Simulation summary

1. Na₄SeSO₈ (F222, #22): DFT (r2SCAN) lattice constant a 5.986 Å, lattice constant b 9.914 Å, lattice constant c 12.41 Å, density 2.984 g/cm³, mean distance to the nearest neighbour 1.783 Å, shortest distance from Na to its first shell of neighbours 2.289 Å
2. α-MoSi2 (I4/mmm): DFT (PBE) density 6.198 g/cm³, mean distance to the nearest neighbour 2.605 Å, lattice constant a 3.217 Å, lattice constant c 7.874 Å, shortest distance from Mo to another atom 2.620 Å; vs expt.: density = 6.3 g/cm³ (tetragonal C11, directly measured), a = 3.2, c = 7.861 Å (tetragonal CaC2 type)
3. Cu7Zn (P2/m), -1% uniaxial strain along [100]: DFT (PBEsol) (remark: doubtful) energy relative to the unstrained cell 0.603 meV/atom
4. cubic barium metatitanate (Pm3̄m, #221), +1% uniaxial strain along [001]: revPBE mean electron mass 0.58 m_e; vs expt.: unstrained BaTiO3 (P4mm): electron mass = 6.5 m_e